Q: What does GGA-PBEsol give for Al2 cluster adsorbed on Si(111) with 1 ML H (H to top Si atom ratio of 1:1) (most stable cluster geometry obtained, surface reaction not included) (remark: the same calculation in r2SCAN+rVV10 missed its lab check; the intact adatom is only metastable; rests on an intact structure that is metastable against reacting with the surface)?
A: The binding energy per atom against isolated adatoms (positive if bound) is 0.35 eV and the energy to detach one atom as an isolated adatom is 0.71 eV.